Calculated properties

Formula	Space group	System	Method	Result
Ta$_{2}$ThO$_{7}$	C2/m	-	G0W0@r2SCAN, with spin-orbit coupling where it matters, at 300 K	conduction-band density of states mass from G₀W₀ 2.07 m_e
Au$_{2}$Pt$_{2}$Mg$_{7}$	Imm2	(100) facet	r2SCAN	E$_{vac}$ − E$_{F}$ 3.80 eV
PdGe$_{2}$	Pnnm	-	r2SCAN	formation energy -0.18 eV/atom
In$_{2}$Ge$_{3}$Bi$_{2}$	Pnnm	-	Meep, on r2SCAN+rVV10	contrast of the reticle's dense line/space pattern 93.0 %; mask's best-focus shift between two pitches 17.1 nm
ZrNa$_{2}$S$_{3}$	C2/m	-	DD-r2SCANH with spin-orbit coupling	calculated E$_{g}$ 3.20 eV
TlAlSiO4	P21/c	-	DD-RSH-CAM with spin-orbit coupling	calculated E$_{g}$ 6.16 eV
double perovskite ReDyBa$_{2}$O$_{6}$	-	-	r2SCAN, at 300 K with vibrations	phonon-corrected volume V at room temperature from the r2SCAN meta-GGA 14.87 Å^3/atom
AlAgTe$_{2}$	I-42d	-	strained cells' stresses (r2SCAN)	longitudinal elastic constant supplied to AMSET 70 GPa